Calculated properties

Calculations on an O vacancy near the interface of HfO2/SiO2 on the Si(110) substrate (0.5 Å into the amorphous SiO2 from interface 1, the upper (110) face of Si against SiO2, total charge 0, reaction: Si-Si + HF → Si-F + H-Si) with r2SCAN + transition-state theory with a kT/h prefactor (remark: one path at one site in one model; not checked against measurements) yield a zero-point-corrected log10 of the reverse reaction rate in s⁻¹ at 125 °C of -18.6 and a zero-point-corrected log10 of the reverse reaction rate in s⁻¹ at 400 °C of -5.5. With r2SCAN + transition-state theory with a kT/h prefactor, we obtain for an O vacancy near the interface of SiO2 on relaxed Si0.25Ge0.75(001) (1.4 Å into the amorphous SiO2 from interface 1, total charge 0, reaction: Si-Si + H2 → Si-H + H-Si) (remark: one path at one site in one model; the products have a lower arrangement; not checked against measurements) a zero-point-corrected log10 of the reverse reaction rate in s⁻¹ at 125 °C of -8.6 and a zero-point-corrected log10 of the reverse reaction rate in s⁻¹ at 400 °C of 0.4. Calculations on a vacant O site near the interface of orthorhombic-phase Hf0.5Zr0.5O2(100) on amorphous Al2O3 (1.3 Å into the amorphous Al2O3 from interface 1, total charge 0, reaction: the O vacancy + H2 → 2 H on its cations) with r2SCAN+rVV10 + transition-state theory with a kT/h prefactor (remark: one path at one site in one model; the H2 is bound to the site; not checked against measurements) yield a zero-point-corrected log10 of the reverse reaction rate in s⁻¹ at 125 °C of -14.3 and a zero-point-corrected log10 of the reverse reaction rate in s⁻¹ at 400 °C of -3.0. Calculations on a Si dangling bond (backed by two Si and one O) near the interface of SiO2 on Si(001) (model 3) (0.7 Å into the Si from interface 2, total charge 0, reaction: Si-H + H′2 → Si-H′ + HH′) with RPBE + transition-state theory with a kT/h prefactor (remark: one path at one site in one model; the products have a lower arrangement; the same calculation in HSE06 missed its lab check) yield a zero-point-corrected log10 of the reverse reaction rate in s⁻¹ at 125 °C of -3.4 and a zero-point-corrected log10 of the reverse reaction rate in s⁻¹ at 400 °C of 3.5. With r2SCAN + transition-state theory with a kT/h prefactor, we obtain for threefold-coordinated Ge atom bonded to two Ge and one O, close to the Al2O3/Ge(001) interface (0.3 Å into the Ge from interface 2, the lower (001) face of Ge against Al2O3, total charge 0, reaction: Ge-H → bare Ge + H on a nearby anion) (remark: one path at one site in one model; the products have a lower arrangement; not checked against measurements) a zero-point-corrected log10 of the reverse reaction rate in s⁻¹ at 125 °C of 9.9 and a zero-point-corrected log10 of the reverse reaction rate in s⁻¹ at 400 °C of 11.4. Calculations on an interfacial Ge dangling bond (Si₂Ge back-bonds) at SiO2 on unstrained Si0.75Ge0.25(001) (1.4 Å into the Si0.75Ge0.25 from interface 1, total charge 0, reaction: Ge• + H2O → Ge-OH + H) with HSE06 + transition-state theory with a kT/h prefactor (remark: one path at one site in one model; the bonds that change differ from those named; the released atom ends up bonded, not free; more than one step, with one saddle converged; the products have a lower arrangement; not checked against measurements) yield a zero-point-corrected log10 of the reverse reaction rate in s⁻¹ at 125 °C of 2.3 and a zero-point-corrected log10 of the reverse reaction rate in s⁻¹ at 400 °C of 6.9. With r2SCAN + transition-state theory with a kT/h prefactor, we obtain for an As dangling bond (back-bonded to two Ga and one In) near the Al2O3/In0.5Ga0.5As(110) interface (1.1 Å into the In0.5Ga0.5As from interface 2, the lower (110) face of In0.5Ga0.5As against Al2O3, total charge -1, reaction: As-H + H in a bond of the channel → bare As + H2) (remark: one path at one site in one model; the products have a lower arrangement; not checked against measurements) a zero-point-corrected log10 of the reverse reaction rate in s⁻¹ at 125 °C of -3.4 and a zero-point-corrected log10 of the reverse reaction rate in s⁻¹ at 400 °C of 3.5. With HISS + transition-state theory with a kT/h prefactor, we obtain for a vacant O site near the interface of orthorhombic-phase HfO2(100) on amorphous SiO2 (5.0 Å into the amorphous SiO2 from interface 1, total charge +1, reaction: Si-H-Si → Si-Si + H on a nearby anion) (remark: one path at one site in one model; the end differs between HSE06 and r2SCAN; not checked against measurements) a zero-point-corrected log10 of the reverse reaction rate in s⁻¹ at 125 °C of 7.0 and a zero-point-corrected log10 of the reverse reaction rate in s⁻¹ at 400 °C of 9.7. Calculations on nitrogen vacancy near the Al2SiO5/GaN(0001) interface (4.1 Å into the GaN from interface 1, the Ga face, (0001), of GaN against Al2SiO5, total charge +1, reaction: the N vacancy + H2 → 2 H on its cations) with HSE06 + transition-state theory with a kT/h prefactor (remark: one path at one site in one model; the H2 is bound to the site; more than one step, with one saddle converged; not checked against measurements) yield a zero-point-corrected log10 of the reverse reaction rate in s⁻¹ at 125 °C of -9.9 and a zero-point-corrected log10 of the reverse reaction rate in s⁻¹ at 400 °C of -0.3. Calculations on nitrogen vacancy near the SiO2/GaN(1-100) interface (6.2 Å into the GaN from interface 1, total charge +1, reaction: the N vacancy + H2 → 2 H on its cations) with r2SCAN + transition-state theory with a kT/h prefactor (remark: one path at one site in one model; not checked against measurements) yield a zero-point-corrected log10 of the reverse reaction rate in s⁻¹ at 125 °C of -12.4 and a zero-point-corrected log10 of the reverse reaction rate in s⁻¹ at 400 °C of -1.8. Calculations on a non-defective O atom near the HfO2/Si(001) interface (0.0 Å into the Si from interface 1, the upper (001) face of Si against HfO2, total charge +1, reaction: H in a bond of the channel → H on the interface's O) with HSE06 + transition-state theory with a kT/h prefactor (remark: one path at one site in one model; an end point may not be fully relaxed; the products have a lower arrangement; not checked against measurements) yield a zero-point-corrected log10 of the reverse reaction rate in s⁻¹ at 125 °C of 5.0 and a zero-point-corrected log10 of the reverse reaction rate in s⁻¹ at 400 °C of 8.5. With HISS + transition-state theory with a kT/h prefactor, we obtain for an interface-adjacent O vacancy in the Al2O3/4H-SiC(0001) heterostructure (5.4 Å into the amorphous Al2O3 from interface 1, the Si face, (0001), of 4H-SiC against Al2O3, total charge +1, reaction: H in the O vacancy → the vacancy + H on a nearby anion) (remark: one path at one site in one model; the products have a lower arrangement; not checked against measurements) a zero-point-corrected log10 of the reverse reaction rate in s⁻¹ at 125 °C of -4.0 and a zero-point-corrected log10 of the reverse reaction rate in s⁻¹ at 400 °C of 3.2.